Calculated properties

O interstitial in amorphous In-Ga-Zn-O (In:Ga:Zn = 2:1:3), charge -2, as an oxide ion, with O bonded to Ga at 1.86 Å, Zn at 1.91 Å, Zn at 2.01 Å / DFT-r2SCAN (remark: a learned potential made the glass) / highest harmonic wavenumber of the defect's atoms, with the host held 568 cm-1 / Bader charge of that O -1.32 e